Simulation summary

[r2SCAN+U] vanadium pentoxide(001) surface (space group P4/n): energy of adsorption Ead of H bound to an anion = -0.60 eV